Calculated properties

According to B2GP-PLYP-D3(BJ)//ωB97X-D3(BJ), dissociative electron ionisation of an isolated LuF molecule into Lu⁺, neutral F and 2 outgoing electrons (remark: not checked against measurements) has a thermodynamic threshold (T = 0 K) of 12.57 eV.
At the r²SCAN + T-matrix and Boltzmann transport level, Zn on Al's site in zinc-blende AlP in F-43m (charge -1, no free-carrier scattering, 1e20 defects/cm³) (remark: this method missed its lab check on dopants that give free carriers; the defect's scattering is probably a little low) shows a lattice contribution to the thermal conductivity at 200 K of 81.3 W/(m K), a lattice contribution to the thermal conductivity at 400 K of 43.8 W/(m K) and a lattice contribution to the thermal conductivity at 600 K of 30.5 W/(m K).